Simulation summary

Compound & Space group & System & Functional & Average DOS within approximately ±0.4 eV of the Fermi level [states/eV per atom] & Spin polarization around the Fermi energy [%] & Total spin moment per cell [μ_B] & Largest on-site spin moment [μ_B] \\
\hline
AlNbCo$_{6}$ & #123 & V$_{Al}^{0}$ center, 32-atom host supercell & BLYP & 1.219 & -48.14 & 22.09 & 1.427 \\